Calculations on Ru migration by the interstitial mechanism in Ta (P42/mnm) with DFT-r2SCAN (remark: this method missed its lab check) yield a highest saddle-point energy relative to the substitutional solute of 4.44 eV.